{"compound": "TaNBr* dissociation into TaBr* and N* on the N-terminated ε-TaN(10-11) surface", "method": "rev-vdW-DF2", "remark": "this method missed its lab check; the saddle has no imaginary mode on a rigid slab", "Ea from the adsorbed reactant [eV]": 1.39}
{"compound": "hydroxylated ZrO2(-111) in the monoclinic phase, with 4.5 bridging OH/nm²", "system": "reaction [C4H9O]* + Ru(tmm)(CO)3 → [C4H9O]Ru(tmm)(CO)2* + CO (Ru(tmm)(CO)3 = tricarbonyl(trimethylenemethane)ruthenium) at a full inhibitor layer of butanal (bound by butanal + H* → C4H9O*; 3.0 per nm²), less one molecule per cell,, in-plane cell area 1.33 nm²", "method": "rev-vdW-DF2//r2SCAN+rVV10", "remark": "not checked against measurements; the separated products may be too high", "reaction energy to the fully separated products, referenced to the separated reactants [eV]": 1.30}
{"compound": "amorphous 1:2:1 indium-gallium-zinc oxide", "system": "Ga atom (with a share of the trapped electrons; neighbours O at 1.87, 1.87 and 1.91 Å; nearest metal In at 2.67 Å; 1.76 Å from the defect) at an O vacancy (charge 0; the missing O was bonded to 1 In, 2 Ga and 1 Zn; nearest metals In at 1.4 Å, Ga at 1.8 Å, Zn at 2.5 Å, Ga at 2.5 Å and Ga at 3.5 Å)", "method": "DFT (r2SCAN)", "remark": "not checked against measurements; a learned potential made the glass; with the core hole its sign may differ", "Ga 1s binding energy shift without final-state effects, relative to the Ga average in the defect-free film [eV]": 0.12, "initial-state Ga 1s core-level shift (CLS) from the same atom's binding energy in the pristine structure [eV]": 0.21}
{"compound": "Ba-doped tetragonal (P42/nmc) Hf0.5Zr0.5O2 with Ba on 3.12% of cation sites and compensating vacancies on 1.56% of O sites", "system": "in-plane lattice fixed to the polar phase's (001) plane at +1% biaxial strain, most stable orientation of this phase, one Zr16Hf15BaO63 special quasirandom structure", "method": "r2SCAN+rVV10", "remark": "this method missed its lab check; the tetragonal cell is distorted, and is tetragonal only on average", "direction-averaged clamped-strain static permittivity": 39.3, "zero-frequency out-of-plane permittivity, strain-clamped, with in-plane fourfold axis": 49.1, "smallest principal value of εr^S (static)": 24.4, "intermediate principal low-frequency dielectric constant at constant strain, ionic plus electronic": 38.0, "largest eigenvalue of the static dielectric tensor at fixed strain": 55.7}